Simulation summary

Compound, Space group, System, Method, Remark, Result
Sn on Ga's site near the interface of amorphous SiO2 on amorphous InGaZnO4 (model 2), -, "3.9 Å deep in a-InGaZnO4, measured from interface 1", HSE06, one site in one model; shallow levels aren't counted, stable charge state across the a-InGaZnO4 band gap 1 e
"O-covered TiN(111) (1 ML O in the sites the next N layer would occupy), 1/3 of the O carrying H", -, "inhibitor layer of trimethoxy(propyl)silane (bound by Si(nPr)(OMe)3 + H* → SiC5H13O2* + CH4O), cell footprint 1.62 nm²", r2SCAN+rVV10, this method missed its lab check on layers' densities and losses, "saturation coverage, until sites run out or further molecules gain over 0.5 eV less than the first 1.8 molecules per nm²"
Hf2Pd, I4/mmm, r2SCAN structure, r²SCAN, -, "resistivity–mean free path product for transport along a, constant-λ approximation 12.0 ×10⁻¹⁶ Ω m²; ρλ along the c axis at constant λ 12.3 ×10⁻¹⁶ Ω m²; resistivity scaling figure of merit ρλ (constant-λ approximation, from orientation-averaged σ) 12.1 ×10⁻¹⁶ Ω m²"
a-InGaZnO4 at a low density of 4.75 g/cm³, -, "O atom (neighbours Ga at 1.88 Å (which has 4 O), In at 2.14 Å (5 O), In at 2.19 Å (5 O)), quenched structure 4, no defects, broadening of 1 eV, energy axis shifted so the ZnO peak matches experiment", r2SCAN with a full core hole, not checked against measurements; a learned potential made the glass, O K-edge absorption intensity at the top of peak 1 of 5 (as a cross section) 1.03 Mb; σ_abs at O K-edge peak 2 of 5 0.85 Mb; O K-edge absorption cross section at the 3rd of 5 peaks 0.73 Mb; peak absorption cross section σ_peak at the oxygen K edge (4th peak out of 5) 0.45 Mb; peak absorption cross section σ_peak at the oxygen K edge (5th peak out of 5) 0.44 Mb
amorphous InGaZnO_x (In/Ga/Zn molar ratio 1/1/4), -, "O atom (bonded to 1 In, 1 Ga and 1 Zn; to 1 In, 1 Ga and 2 Zn without the defect; 2.87 Å from the defect) at an O vacancy holding two H (charge +2; as one H on metal and a hydroxyl; the missing O was bonded to 1 In and 3 Zn; nearest metals Zn at 1.9 Å, Zn at 2.0 Å, Zn at 2.4 Å, In at 2.6 Å and Ga at 3.1 Å)", HSE06 on r2SCAN geometries, such values missed their lab check; a learned potential made the glass, ¹⁷O NMR quadrupolar coupling parameter C_Q 4.49 MHz
Ru(0001) with one hcp-bound O atom per four top-layer Ru atoms (2×2 periodicity), -, "surface O atom (bonded to 3 Ru, and to W of the adsorbate; level with the adsorbate-free surface's top heavy atom) beside reacted WOCl4 (split into Cl3OW (on O and Ru) and Cl (on Ru)), surface concentration Γ = 0.99 nm⁻²", r2SCAN ΔSCF on r2SCAN+rVV10 geometries, "its lab check passed, but had no case like this; other products may be lower", Fermi-referenced O 1s XPS binding energy calibrated to a single measured peak 530.42 eV
gaseous NiCl2(cod), -, "name: dichloro(1,5-cyclooctadiene)nickel", r2SCAN-D4//ωB97X-D3(BJ), not checked against measurements; the double hybrid and the other functionals disagree, anion VDE 2.51 eV
vapor-phase conversion of AlCl3 to Al(CH3N(CH3)NH)Cl2 by protonolysis with (CH3)2NNH2 (byproduct HCl), -, -, r2SCAN-D4//ωB97X-D3(BJ), -, reaction enthalpy ΔHr (298 K) 28.6 kJ mol⁻¹
wurtzite AlN with 33.3% Ca and 16.7% Ta on the cation sublattice, -, "σ = 0, monodomain, single SQS configuration, Al24Ca16Ta8N48", r2SCAN+rVV10, this method missed its lab check; functionals disagree widely, "d33,f (clamped film, along c) 15.38 pm/V"
Si3H8(a) + Cl(a) → SiH3SiH2SiH2(a) + HCl(a) on tetragonal WSi2(112) (Si-terminated), -, -, rev-vdW-DF2, not checked against measurements, reaction energy for separately adsorbed reactants and products 0.59 eV
ZrN, Fm-3m, Sn migration by the interstitial mechanism, r²SCAN, -, Bader charge on Sn at the saddle point 0.07 e; μ(Sn) at the transition state 0.0 μ_B; relaxation volume at the saddle point 35.7 Å³; shortest Sn-N interatomic distance at the saddle point 2.06 angstrom; shortest Sn-Zr interatomic distance at the saddle point 2.42 angstrom
α-cristobalite SiO2(101) with 4.9 single silanols per nm², -, "N atom (in a molecule with no bond to the surface; bonded to 2 C and Si; accepting an H bond from O) of intact adsorbed SiH(NMe2)3, coverage 0.61 per nm²", HSE06 ΔSCF on r2SCAN+rVV10 geometries, "its lab check passed, but had no case like this", N 1s core-electron binding energy (CEBE) from the adsorbate-free substrate's vacuum level on a scale anchored to one measured line 404.14 eV